DFT results

Y_Mg + V_Mg co-doped rocksalt MgO (4 and 2 per 16 f.u.), zero-stress geometry in C2, lowest-energy atomic arrangement found, axes chosen so that a_pc ≤ b_pc ≤ c_pc | PBEsol on r²SCAN+rVV10 geometries (remark: not checked against measurements) | mean Born effective charge of O along a -2.19 e | mean Born effective charge of O along b -2.19 e | mean Born effective charge of O along c -2.19 e